Simulation summary

## amorphous In-Ga-Zn oxide (In:Ga:Zn = 2:3:1), O atom (bonded to 3 In; 3.09 Å from the defect) at an O vacancy (charge +2; the missing O was bonded to 1 In and 2 Ga; nearest metals In at 1.9 Å, Ga at 2.5 Å, Ga at 2.6 Å, Ga at 3.0 Å and Ga at 3.3 Å)
HSE06 on r2SCAN geometries results
remark: such values missed their lab check; a learned potential made the glass
C_Q(¹⁷O): -5.05 MHz

## amorphous GaZnO_x (Ga/Zn = 1/1), O atom (bonded to 3 Ga; 3.69 Å from the defect) at interstitial H (charge -1; as H on metal; nearest metals Ga at 1.6 Å, Zn at 2.1 Å, Ga at 2.9 Å, Zn at 3.0 Å and Zn at 3.3 Å)
HSE06 on r2SCAN geometries results
remark: such values missed their lab check; a learned potential made the glass; usually not the lowest form at this charge
C_Q(¹⁷O): 4.54 MHz

## amorphous GaZnO_x (Ga/Zn = 2/1), O atom (bonded to 2 Ga and 1 Zn at 1.83 to 1.95 Å) (the higher in coupling of 2 such), defect-free, melt-quenched sample 5
LAK on r2SCAN geometries results
remark: such values missed their lab check; a learned potential made the glass
C_Q(¹⁷O): 5.07 MHz

## amorphous InZnO_x (In/Zn = 5/1), O atom (bonded to 2 In and 1 Zn; to 3 In and 1 Zn without the defect; 2.75 Å from the defect) at an O vacancy (charge +2; the missing O was bonded to 3 In; nearest metals In at 2.3 Å, In at 2.4 Å, In at 2.4 Å, In at 3.2 Å and In at 3.5 Å)
HSE06 on r2SCAN geometries results
remark: such values missed their lab check; a learned potential made the glass
C_Q(¹⁷O): 5.26 MHz

## amorphous GaZnO_x (Ga/Zn = 1/2), O atom (bonded to 1 Ga and 3 Zn; 2.86 Å from the defect) at an O vacancy holding two H (charge +2; as one H on metal and a hydroxyl; the missing O was bonded to 1 Ga and 3 Zn; nearest metals Ga at 1.7 Å, Zn at 2.1 Å, Zn at 2.3 Å, Zn at 2.9 Å and Ga at 3.4 Å)
HSE06 on r2SCAN geometries results
remark: such values missed their lab check; a learned potential made the glass
C_Q(¹⁷O): 3.47 MHz

## amorphous In-Ga oxide (In:Ga = 3:1), O atom (bonded to 2 In and 1 Ga; 3.68 Å from the defect) at an O vacancy (charge +2; the missing O was bonded to 2 In and 1 Ga; nearest metals Ga at 2.0 Å, In at 2.5 Å, In at 3.0 Å, In at 3.2 Å and Ga at 3.4 Å)
LAK on r2SCAN geometries results
remark: such values missed their lab check; a learned potential made the glass; includes a lasting rearrangement of the glass
C_Q(¹⁷O): 5.09 MHz

## amorphous InZnO_x (In/Zn = 2/1), O atom (bonded to 2 In and 2 Zn; 3.42 Å from the defect) at an O vacancy holding two H (charge +2; as one H on metal and a hydroxyl; the missing O was bonded to 1 In and 2 Zn; nearest metals Zn at 1.7 Å, In at 2.1 Å, Zn at 2.5 Å, In at 3.4 Å and In at 3.5 Å)
HSE06 on r2SCAN geometries results
remark: such values missed their lab check; a learned potential made the glass; the sign means little, as η is near 1
C_Q(¹⁷O): 3.40 MHz

## amorphous InZnO_x (In/Zn = 1/5), O atom (neighbours Zn at 1.97 Å (which has 4 O), In at 2.06 Å (4 O), In at 2.10 Å (5 O); 2.43 Å from the defect) at an O vacancy holding one H (charge +1; as H on metal; the missing O was bonded to 2 In and 2 Zn; nearest metals Zn at 1.9 Å, In at 2.2 Å, In at 2.4 Å, Zn at 2.7 Å and Zn at 3.6 Å)
DFT (r2SCAN) results
remark: such values missed their lab check; a learned potential made the glass
C_Q(¹⁷O): 5.40 MHz
quadrupolar asymmetry: 0.46

## amorphous In-Ga-Zn oxide (In:Ga:Zn = 1:2:1), O atom (bonded to 3 Ga and 1 Zn; 3.58 Å from the defect) at interstitial H (charge +1; as a hydroxyl; nearest metals Ga at 2.3 Å, In at 2.6 Å, Ga at 2.8 Å, Ga at 2.8 Å and Ga at 2.9 Å)
HSE06 on r2SCAN geometries results
remark: such values missed their lab check; a learned potential made the glass
C_Q(¹⁷O): 3.19 MHz

## amorphous In-Ga oxide (In:Ga = 1:5), O atom (bonded to 1 In and 2 Ga; 1.86 Å from the defect) at interstitial H (charge +1; as a hydroxyl; nearest metals Ga at 2.4 Å, Ga at 2.6 Å, Ga at 2.7 Å, In at 2.8 Å and In at 2.9 Å)
LAK on r2SCAN geometries results
remark: such values missed their lab check; a learned potential made the glass
C_Q(¹⁷O): -4.53 MHz

## amorphous GaZnO_x (Ga/Zn = 1/5), O atom (bonded to 1 Ga and 3 Zn; 3.51 Å from the defect) at interstitial H (charge +1; as a hydroxyl; nearest metals Ga at 2.4 Å, Zn at 2.4 Å, Zn at 2.5 Å, Ga at 2.6 Å and Zn at 2.7 Å)
HSE06 on r2SCAN geometries results
remark: such values missed their lab check; a learned potential made the glass
C_Q(¹⁷O): -2.17 MHz

## amorphous oxide with a metal composition of In:Ga:Zn = 3:1:1, O atom (bonded to 1 In and 2 Ga; 3.76 Å from the defect) at an O vacancy (charge +2; the missing O was bonded to 4 In; nearest metals In at 2.2 Å, In at 2.5 Å, In at 2.6 Å, In at 2.7 Å and In at 3.1 Å)
HSE06 on r2SCAN geometries results
remark: such values missed their lab check; a learned potential made the glass
C_Q(¹⁷O): 5.27 MHz

## amorphous InGaO_x (In/Ga = 1/2), O atom (bonded to 3 Ga; 2.57 Å from the defect) at interstitial H (charge -1; as H on metal; nearest metals Ga at 1.8 Å, In at 2.0 Å, In at 2.1 Å, Ga at 3.0 Å and Ga at 3.6 Å)
DFT (r2SCAN) results
remark: such values missed their lab check; a learned potential made the glass; usually not the lowest form at this charge
C_Q(¹⁷O): 4.88 MHz
quadrupolar asymmetry: 0.08

## amorphous oxide with a metal composition of In:Ga:Zn = 3:2:1, O atom (neighbours Ga at 1.83 Å (which has 4 O), In at 2.06 Å (5 O), In at 2.25 Å (6 O); H at 2.07 Å; 2.07 Å from the defect) at an O vacancy holding one H (charge -1; as H on metal; the missing O was bonded to 2 In and 2 Ga; nearest metals Ga at 1.6 Å, Ga at 1.7 Å, In at 2.5 Å, In at 2.9 Å and In at 3.5 Å)
HSE06 on r2SCAN geometries results
remark: such values missed their lab check; a learned potential made the glass; metals trap two of the electrons, and in HSE06 such forms are almost never as stable as charge +1; includes a lasting rearrangement of the glass
C_Q(¹⁷O): 7.03 MHz
quadrupolar asymmetry: 0.24

## amorphous InZnO_x (In/Zn = 1/3), O atom (bonded to 1 In and 2 Zn; to 1 In and 3 Zn without the defect; 2.84 Å from the defect) at interstitial H (charge -1; as H on metal; nearest metals Zn at 1.6 Å, Zn at 1.7 Å, In at 3.0 Å, Zn at 3.0 Å and In at 3.1 Å)
HSE06 on r2SCAN geometries results
remark: such values missed their lab check; a learned potential made the glass; the structure isn't a minimum in HSE06; usually not the lowest form at this charge; the sign means little, as η is near 1
C_Q(¹⁷O): 1.00 MHz

## amorphous GaZnO_x (Ga/Zn = 5/1), O atom (bonded to 2 Ga and 1 Zn at 1.84 to 2.07 Å), defect-free, melt-quenched sample 7
r2SCAN with semicore states results
remark: such values missed their lab check; a learned potential made the glass
C_Q(¹⁷O): -5.13 MHz

## a-Ga2O3, O atom (bonded to 3 Ga; to 2 Ga without the defect; 2.69 Å from the defect) at an O vacancy holding two H (charge 0; as two H on metals; the missing O was bonded to 3 Ga; nearest metals Ga at 1.7 Å, Ga at 2.1 Å, Ga at 2.9 Å, Ga at 3.2 Å and Ga at 3.5 Å)
DFT (r2SCAN) results
remark: such values missed their lab check; a learned potential made the glass
C_Q(¹⁷O): 4.52 MHz
quadrupolar asymmetry: 0.58

## amorphous InZnO_x (In/Zn = 1/1), O atom (bonded to 2 In and 2 Zn; 3.52 Å from the defect) at an O vacancy holding two H (charge 0; as two H on metals; the missing O was bonded to 3 In and 1 Zn; nearest metals Zn at 1.9 Å, In at 2.1 Å, In at 2.2 Å, In at 2.8 Å and In at 3.0 Å)
DFT (r2SCAN) results
remark: such values missed their lab check; a learned potential made the glass
C_Q(¹⁷O): 2.65 MHz
quadrupolar asymmetry: 0.76

## amorphous oxide with a metal composition of In:Ga:Zn = 5:1:6, O atom (bonded to 2 In and 2 Zn; 3.21 Å from the defect) at interstitial H (charge -1; as H on metal; nearest metals Zn at 1.7 Å, Zn at 1.9 Å, In at 2.3 Å, Zn at 2.5 Å and Zn at 3.1 Å)
DFT (r2SCAN) results
remark: such values missed their lab check; a learned potential made the glass; usually not the lowest form at this charge; includes a lasting rearrangement of the glass
C_Q(¹⁷O): 1.32 MHz
quadrupolar asymmetry: 0.81

## amorphous oxide with a metal composition of In:Ga:Zn = 2:1:3, O atom (neighbours Ga at 1.84 Å (which has 4 O), In at 2.13 Å (5 O), In at 2.15 Å (5 O); 2.36 Å from the defect) at an O vacancy (charge 0; the missing O was bonded to 1 In, 1 Ga and 2 Zn; nearest metals Zn at 1.6 Å, Zn at 1.6 Å, In at 2.0 Å, Ga at 2.3 Å and Zn at 3.3 Å)
HSE06 on r2SCAN geometries results
remark: such values missed their lab check; a learned potential made the glass; the sign means little, as η is near 1
C_Q(¹⁷O): 2.50 MHz
quadrupolar asymmetry: 0.77

## amorphous In-Zn oxide (In:Zn = 1:2), O atom (bonded to 2 In and 2 Zn; to 1 In and 3 Zn without the defect; 3.59 Å from the defect) at interstitial H (charge -1; as a hydroxyl; nearest metals Zn at 2.5 Å, Zn at 2.6 Å, Zn at 2.7 Å, Zn at 2.8 Å and Zn at 2.9 Å)
HSE06 on r2SCAN geometries results
remark: such values missed their lab check; a learned potential made the glass; it may ionize in a larger cell; metals trap two of the electrons, and in HSE06 such forms are almost never as stable as charge +1; includes a lasting rearrangement of the glass
C_Q(¹⁷O): 1.47 MHz

## amorphous oxide with a metal composition of In:Ga:Zn = 10:1:1, O atom (bonded to 3 In and 1 Ga; 3.59 Å from the defect) at interstitial H (charge -1; as H on metal; nearest metals In at 1.8 Å, Zn at 2.7 Å, In at 2.9 Å, In at 3.3 Å and Ga at 3.3 Å)
DFT (r2SCAN) results
remark: such values missed their lab check; a learned potential made the glass; the structure isn't a minimum in HSE06; usually not the lowest form at this charge
C_Q(¹⁷O): -2.31 MHz
quadrupolar asymmetry: 0.33

## a-In2O3, O atom (bonded to 4 In at 2.10 to 2.30 Å), defect-free, melt-quenched sample 6
r2SCAN with semicore states results
remark: such values missed their lab check; a learned potential made the glass
C_Q(¹⁷O): 2.48 MHz

## amorphous In-Ga oxide (In:Ga = 2:1), O atom (bonded to 2 In and 1 Ga; to 3 In and 1 Ga without the defect; 3.81 Å from the defect) at interstitial H (charge +1; as a hydroxyl; nearest metals Ga at 2.3 Å, In at 2.4 Å, Ga at 2.6 Å, In at 3.0 Å and In at 3.4 Å)
LAK on r2SCAN geometries results
remark: such values missed their lab check; a learned potential made the glass
C_Q(¹⁷O): 3.40 MHz

## amorphous oxide with a metal composition of In:Ga:Zn = 4:1:1, O atom (bonded to 4 In at 2.10 to 2.22 Å), defect-free, melt-quenched sample 7
r2SCAN with semicore states results
remark: such values missed their lab check; a learned potential made the glass; the sign means little, as η is near 1
C_Q(¹⁷O): -2.11 MHz

## amorphous In-Ga-Zn oxide (In:Ga:Zn = 1:4:1), O atom (bonded to 1 Ga and 2 Zn; 3.26 Å from the defect) at interstitial H (charge -1; as H on metal; nearest metals Ga at 1.7 Å, Zn at 1.8 Å, Ga at 2.8 Å, Ga at 3.0 Å and Ga at 3.1 Å)
HSE06 on r2SCAN geometries results
remark: such values missed their lab check; a learned potential made the glass; usually not the lowest form at this charge
C_Q(¹⁷O): 4.75 MHz

## underdense amorphous InGaZnO4 of density 4.75 g/cm³, O atom (bonded to 1 Ga and 2 Zn; 2.88 Å from the defect) at an O vacancy holding two H (charge 0; as two H on metals; the missing O was bonded to 1 In and 3 Zn; nearest metals Zn at 1.8 Å, In at 1.9 Å, Zn at 2.0 Å, Zn at 3.2 Å and Zn at 3.2 Å)
DFT (r2SCAN) results
remark: such values missed their lab check; a learned potential made the glass; includes a lasting rearrangement of the glass
C_Q(¹⁷O): 5.11 MHz
quadrupolar asymmetry: 0.45

## amorphous In-Ga-Zn oxide (In:Ga:Zn = 3:1:2), O atom (bonded to 2 In and 1 Zn; 3.19 Å from the defect) at an O vacancy holding one H (charge -1; as H on metal; the missing O was bonded to 1 In and 3 Zn; nearest metals Zn at 1.7 Å, Zn at 1.9 Å, In at 2.0 Å, Zn at 2.1 Å and Zn at 3.3 Å)
HSE06 on r2SCAN geometries results
remark: such values missed their lab check; a learned potential made the glass; it may ionize in a larger cell; metals trap two of the electrons, and in HSE06 such forms are almost never as stable as charge +1
C_Q(¹⁷O): 5.87 MHz